Calculated properties

Compound & Case & Functional & Remark & Result \\
\hline
As vacancy near the interface of Al$_{2}$O$_{3}$ on As-terminated In$_{0.5}$Ga$_{0.5}$As(001) & d = 3.8 Å from interface 1 on the In$_{0.5}$Ga$_{0.5}$As side, upper In$_{0.5}$Ga$_{0.5}$As (001) face with As termination contacting Al$_{2}$O$_{3}$, 2×Ga + 2×In coordination & r²SCAN & one site in one model; a metastable level in HSE06; includes a wider rearrangement of the stack; not converged with the cell's size; the same calculation in HSE06 missed its lab check & energy of the 0/-1 transition level relative to the valence-band edge of In$_{0.5}$Ga$_{0.5}$As 0.18 eV \\
H interstitial near the interface of pseudomorphic In$_{0.5}$Ga$_{0.5}$As with InP(001) & 8.9 Å into In$_{0.5}$Ga$_{0.5}$As from interface 1, charge +1 configuration bonded to 1 As, charge -1 configuration bonded to 1 Ga & HSE06 & one site in one model; a metastable level; this method missed its lab check & energy of the 0/-1 transition level relative to the valence-band edge of In$_{0.5}$Ga$_{0.5}$As 0.42 eV; E$_{C}$ − E$_{t}$ (0/-1, In$_{0.5}$Ga$_{0.5}$As) 0.09 eV; energy of the 0/-1 transition level relative to the valence-band edge of InP 0.88 eV; E$_{C}$ − E$_{t}$ (0/-1, InP) 0.44 eV \\